BaS3SeSrTi [#4] | MACE-MPA-0 (machine-learned potential) (remark: doubtful: the cell and its end members may not have kept one structure) | alloy formation enthalpy from the P21/m parent compounds BaSrTiS4 and BaSrTiSe4: 3.929 meV atom⁻¹